DFT results

With r²SCAN on HSE06 geometries, we obtain for a Ge_Si-V_O pair in alpha-quartz O2Si (charge -1, spin 1/2, about C1 symmetry, nucleus: O with 1 Si at 1.57 Å and 1 Ge at 1.87 Å, 1.87 Å from the atom with the most spin) (remark: a lower, rearranged state exists; in a test radical the isotropic part was over 25% off the all-electron value) a ¹⁷O A_iso of -152 MHz and a ¹⁷O dipolar hyperfine coupling T (A∥ = a_iso + 2T) of -13.7 MHz. With HSE06, we obtain for the point defect As_Hf in monoclinic HfO2 [#14] (charge -2, spin 1/2, about C1 symmetry, nucleus: O with 2 Hf at 1.96 to 1.97 Å, 2.6 Å from the atom with the most spin) (remark: this charge is never the stable one) a ¹⁷O A_iso of -31.5 MHz, a ¹⁷O dipolar hyperfine coupling T (A∥ = a_iso + 2T) of -5.00 MHz, a quadrupolar coupling constant χ of oxygen-17 of 0.97 MHz, an asymmetry parameter of the electric-field-gradient (EFG) tensor of 0.62, an atomic spin population (Voronoi partitioning) of 0.042 electrons and an integrated s spin density inside the atomic PAW sphere of 0.004 electrons. Calculations on a Mg_Zn-O_i pair in GaInO4Zn [#10] (Ga and Zn ordered in rows, charge +1, spin 1/2, about Cs symmetry, nucleus: O with 1 O at 1.33 Å, 1 Mg at 2.12 Å and 1 In at 2.23 Å, part of the defect and with the most spin, mean of 2 alike) with HSE06 yield a ¹⁷O A_iso of -40.7 MHz, a ¹⁷O dipolar hyperfine coupling T (A∥ = a_iso + 2T) of -83.5 MHz, an atomic spin population (Voronoi partitioning) of 0.462 electrons, an integrated s spin density inside the atomic PAW sphere of 0.008 electrons and a p-projected spin magnetization within the atom's PAW sphere of 0.393 electrons. Calculations on the point defect Zn_Al in alpha-Al2O3 (charge 0, spin 1/2, about C1 symmetry, nucleus: O with 3 Al at 1.85 to 1.94 Å and 1 Zn at 2.11 Å, 2.6 Å from the atom with the most spin) with HSE06 yield a ¹⁷O A_iso of -11.7 MHz, a ¹⁷O dipolar hyperfine coupling T (A∥ = a_iso + 2T) of -15.9 MHz, a quadrupolar coupling constant χ of oxygen-17 of 2.78 MHz, an asymmetry parameter of the electric-field-gradient (EFG) tensor of 0.39, an atomic spin population (Voronoi partitioning) of 0.091 electrons and an integrated s spin density inside the atomic PAW sphere of 0.002 electrons. Calculations on P on O's site in β-Ga2O3 [C2/m] (charge +2, spin 1/2, on the O site with 3 Ga at a mean 1.91 Å, about C1 symmetry, nucleus: O with 3 Ga at 1.82 to 1.92 Å, 3.07 Å from the atom with the most spin) with DD-PBE0 on HSE06 geometries (remark: this charge is never the stable one) yield a ¹⁷O A_iso of -13.2 MHz, a ¹⁷O dipolar hyperfine coupling T (A∥ = a_iso + 2T) of -5.07 MHz, a quadrupolar coupling constant χ of oxygen-17 of 6.63 MHz and an atomic spin population (Voronoi partitioning) of 0.031 electrons. Calculations on the point defect C_O in periclase (MgO) (charge -1, spin 1/2, about D3d symmetry, nucleus: O with 6 Mg at 2.07 to 2.17 Å, 3.02 Å from the atom with the most spin, mean of 6 alike) with DD-PBE0 on HSE06 geometries yield a ¹⁷O A_iso of -13.7 MHz, a ¹⁷O dipolar hyperfine coupling T (A∥ = a_iso + 2T) of -3.66 MHz, a quadrupolar coupling constant χ of oxygen-17 of 0.30 MHz and an atomic spin population (Voronoi partitioning) of 0.021 electrons. Calculations on the point defect Fe_Hf in ordered Hf0.5Zr0.5O2 [#7] (polar orthorhombic phase, Hf and Zr in alternate (001) planes, charge -1, spin 5/2, about C1 symmetry, nucleus: O with 1 Fe at 1.97 Å, 1 Hf at 2.14 Å and 1 Zr at 2.14 Å, 1.97 Å from the atom with the most spin) with r²SCAN on HSE06 geometries (remark: in a test radical the isotropic part was over 25% off the all-electron value) yield a ¹⁷O A_iso of -14.0 MHz and a ¹⁷O dipolar hyperfine coupling T (A∥ = a_iso + 2T) of -2.16 MHz. With DD-PBE0 on HSE06 geometries, we obtain for the point defect Zr_i in m-O2Zr (charge +1, spin 1/2, about C1 symmetry, nucleus: O with 4 Zr at 2.14 to 2.24 Å, 2.16 Å from the atom with the most spin) a ¹⁷O A_iso of 1.95 MHz, a ¹⁷O dipolar hyperfine coupling T (A∥ = a_iso + 2T) of -3.81 MHz, a quadrupolar coupling constant χ of oxygen-17 of 1.16 MHz and an atomic spin population (Voronoi partitioning) of 0.044 electrons.